Computed values

Zn4SSe2Te (space group Ama2); DFT (PBEsol); conduction-band effective mass: 0.09 m_0
ScCu2GaO4 (space group P-3m1); DFT (LDA); conduction-band effective mass: 0.46 m_0